Simulation summary

Compound; Case; Method; Remark; Length of the shortest bond from chlorine to surface ruthenium [Å]; Longest Cl–Ru bond length to the surface [Å]; Height above the topmost non-hydrogen atom of the adsorbate-free surface [Å]
bare Ru(0001); Cl atom (bonded to 3 Ru of the surface) of reacted HfCp2Cl2 (split into C10H10ClHf (on Ru) and Cl (on Ru)), coverage 0.99 per nm²; r2SCAN+rVV10; other products may be lower; 2.50; 2.51; 2.0